Calculated properties

r2SCANh run on AcInS2 [P21/m] finished: computed band gap = 2.28 eV